Simulation summary

Compound, Space group, Functional, Remark, Calculated minimum direct band gap [eV]
PbSi5, C2/m, GGA-PBE, doubtful: the gap is so narrow that the bands may be crossed or inverted, 0.026